Crystal  Space group  Method  Remark  Mixing energy relative to Sb4SSeTe4 and Bi4SSeTe4 in the Cm structure [meV atom⁻¹]
monoclinic Bi3SbSSeTe4  Cm  SevenNet-0+D3(BJ) (machine-learned potential)  doubtful: the cell and its end members may not have kept one structure  6.623